Zr2Ru in I4/mmm
functional: DFT (PBEsol)
resistivity times mean free path, ρλ (mean over directions): 9.562 10⁻¹⁶ Ω m²
resistivity times mean free path, ρλ (in the basal plane): 7.684 10⁻¹⁶ Ω m²
resistivity times mean free path, ρλ (along c): 18.70 10⁻¹⁶ Ω m²
Poisson's ratio (Hill average): 0.309
longitudinal speed of sound in a polycrystal: 5.284 km/s
transverse speed of sound in a polycrystal: 2.777 km/s

Ti3Ni2Ga in P4/mmm, No. 123, lattice fixed to that of Sc3Ni2Ga
functional: DFT (r2SCAN)
resistivity times mean free path, ρλ (mean over directions): 12.97 10⁻¹⁶ Ω m²
resistivity times mean free path, ρλ (in the basal plane): 9.762 10⁻¹⁶ Ω m²
resistivity times mean free path, ρλ (along c): 37.90 10⁻¹⁶ Ω m²